Within r2SCAN, orthorhombic Ca$_5$Al$_2$P$_6$ (Pbam) is found to have a number of electrons in occupied 3p states per Al atom of 2.0, a number of electrons in occupied 3p states per P atom of 4.5 and a centroid of the occupied P 3p PDOS (E$_{VBM}$ = 0) of -2.43 eV.

Within r2SCAN, monoclinic Na$_2$Cu$_2$SnS$_4$ (C2/m) is found to have a plasma frequency ω$_p$ of 0.43 eV, a v$_F$,rms of 2.27 ×10⁵ m/s, a ρ·λ of 805 ×10⁻¹⁶ Ω m², a smallest intraband plasma frequency of 0.31 eV, a maximum plasma energy ħω_p of 0.48 eV and a resistivity–mean free path product along the best axis of 498 ×10⁻¹⁶ Ω m².

orthorhombic Sr$_2$Pt$_8$As (Amm2) was studied in r2SCAN, where its ⟨V$_{Bader}$⟩(Sr) equals 16.9 Å3, its ⟨V$_{Bader}$⟩(Pt) equals 20.0 Å3 and its ⟨V$_{Bader}$⟩(As) equals 15.7 Å3.

Within r2SCAN+rVV10, monoclinic Rb$_2$CaCdBr$_6$ (P2$_1$/c) is found to have a number of electrons in occupied 4p states per Rb atom of 6.0, a centroid of the occupied Rb 4p PDOS (E$_{VBM}$ = 0) of -8.78 eV, a number of electrons in occupied 4d states per Cd atom of 10, a centroid of the occupied Cd 4d PDOS (E$_{VBM}$ = 0) of -6.87 eV, a number of electrons in occupied 4p states per Br atom of 5.7 and a centroid of the occupied Br 4p PDOS (E$_{VBM}$ = 0) of -0.91 eV.